crystal & case & theory & remark & result \\
\hline
a-In-Zn-O (cation ratio In:Zn = 1:2) & Zn atom (neighbours O at 1.90, 1.92 and 1.96 Å; nearest metal Zn at 2.91 Å; 2.24 Å from the defect) at an O vacancy (charge +2; the missing O was bonded to 2 In and 2 Zn; nearest metals In at 2.2 Å, Zn at 2.2 Å, In at 2.3 Å, Zn at 2.8 Å and Zn at 3.4 Å) & DFT (r2SCAN) & such values missed their lab check; a learned potential made the glass & C_Q(⁶⁷Zn) 49.6 MHz; asymmetry η$_Q$ of the quadrupole coupling tensor 0.43 \\
a-In-Zn-O (cation ratio In:Zn = 1:5) & Zn atom (bonded to 4 O; 3.07 Å from the defect) at an O vacancy (charge 0; the missing O was bonded to 1 In and 3 Zn; nearest metals In at 2.1 Å, Zn at 2.2 Å, Zn at 2.5 Å, Zn at 2.7 Å and Zn at 3.1 Å) & HSE06 on r2SCAN geometries & such values missed their lab check; a learned potential made the glass; it may ionize in a larger cell & C_Q(⁶⁷Zn) 28.1 MHz \\
a-Ga-Zn-O (cation ratio Ga:Zn = 1:2) & Zn atom (bonded to 4 O; 3.28 Å from the defect) at an O vacancy holding two H (charge +2; as one H on metal and a hydroxyl; the missing O was bonded to 1 Ga and 3 Zn; nearest metals Ga at 1.7 Å, Zn at 2.3 Å, Zn at 2.8 Å, Zn at 3.0 Å and Zn at 3.4 Å) & HSE06 on r2SCAN geometries & such values missed their lab check; a learned potential made the glass & C_Q(⁶⁷Zn) 20.9 MHz \\
a-Ga-Zn-O (cation ratio Ga:Zn = 1:5) & Zn atom (bonded to 4 O; 3.47 Å from the defect) at an O vacancy holding one H (charge +1; as H on metal; the missing O was bonded to 1 Ga and 3 Zn; nearest metals Zn at 1.9 Å, Ga at 2.0 Å, Zn at 2.0 Å, Zn at 2.4 Å and Zn at 3.1 Å) & LAK on r2SCAN geometries & such values missed their lab check; a learned potential made the glass; the sign means little, as η is near 1 & C_Q(⁶⁷Zn) -30.3 MHz \\
a-Ga-Zn-O (cation ratio Ga:Zn = 1:1) & Zn atom (bonded to 4 O; 3.40 Å from the defect) at an O vacancy (charge +2; the missing O was bonded to 1 Ga and 2 Zn; nearest metals Zn at 1.9 Å, Ga at 2.4 Å, Zn at 2.4 Å, Ga at 2.7 Å and Zn at 2.8 Å) & HSE06 on r2SCAN geometries & such values missed their lab check; a learned potential made the glass & C_Q(⁶⁷Zn) -19.7 MHz \\
a-In-Zn-O (cation ratio In:Zn = 1:3) & Zn atom (bonded to 4 O at 1.95 to 2.03 Å), no defects, quench #6 & DFT (r2SCAN) & such values missed their lab check; a learned potential made the glass & C_Q(⁶⁷Zn) -20.5 MHz; asymmetry η$_Q$ of the quadrupole coupling tensor 0.82 \\
amorphous In-Ga-Zn-O (In:Ga:Zn = 1:3:6) & Zn atom (bonded to 4 O; 3.14 Å from the defect) at interstitial H (charge -1; as a hydroxyl; nearest metals Zn at 2.4 Å, Ga at 2.4 Å, Ga at 2.6 Å, Ga at 2.8 Å and Zn at 3.1 Å) & HSE06 on r2SCAN geometries & such values missed their lab check; a learned potential made the glass; metals trap two of the electrons, and in HSE06 such forms are almost never as stable as charge +1 & C_Q(⁶⁷Zn) -14.5 MHz \\